GaN(10-10) surface carrying 8.1 adsorbed fluorine atoms per nm², with no adsorbates beforehand, reaction HF(g) → F(surface) + 1/2 H2(g), in-plane supercell area: 0.99 nm2 by RPBE//r²SCAN+rVV10 (remark: not checked against measurements; a rebuilt layer, which a real surface needn't reach) → average reaction energy from zero to this coverage -0.51 eV